| Crystal | Space group | Case | Theory | Remark | Substitution energy [eV] |
|---|---|---|---|---|---|
| Pd1 Si1 Ti1 | #62 | aluminum substitutional on silicon, 1 in 8 | mBEEF | doubtful: it includes the strain energy of another functional's geometry | 0.71 |
| Ba2 Ca1 Sr1 | #99 | magnesium substitutional on barium (next to 8 Ba, 4 Ca and 2 Sr), 1 in 16 | BLYP | doubtful: it includes the strain energy of another functional's geometry | 0.17 |
| Cd3 S1 Se2 | #157 | phosphorus substitutional on selenium (site 2 of 2), 1 in 12 | hybrid DFT (HSE06) | doubtful: it includes the strain energy of another functional's geometry | 2.93 |
| ferroelectric LiNbO₃ | #161 | bromine substitutional on oxygen, 1 in 24 | DFT (r2SCAN) | - | 5.03 |
| Sr3Ta2O7 | I4/mmm | Bi substituting for Ta, 1 in 4 | hybrid DFT (HSE06) | - | 4.26 |
| Ca2 Mg9 Sr1 | #166 | scandium substitutional on calcium, 1 in 8 | DFT-PBEsol | - | 0.67 |
| CaNb3O6 | Immm | Cl substituting for O (site 3 of 3), 1 in 24 | DFT (r2SCAN) | - | 4.41 |
| Al1 Cu2 Ti1 | #225 | zirconium substitutional on titanium, 1 in 8 | WC | doubtful: it includes the strain energy of another functional's geometry | -0.05 |
| Nb1 Ru6 Ta1 | #139 | lead substitutional on tantalum, 1 in 4 | DFT-PBEsol | doubtful: it relaxed to a cell whose proportions differ from the given one's by over 8% | 2.94 |
| B2 CoFe | - | tungsten substitutional on cobalt, 1 in 16 | DFT (r2SCAN) | - | 1.82 |
| Al3 In2 P3 Sb2 | #160 | cadmium substitutional on indium (next to 1 P and 3 Sb), 1 in 8 | DFT (r2SCAN) | - | 0.03 |
| beta-Ta₂N | - | silver substitutional on tantalum, 1 in 18 | DFT-PBEsol | - | 3.37 |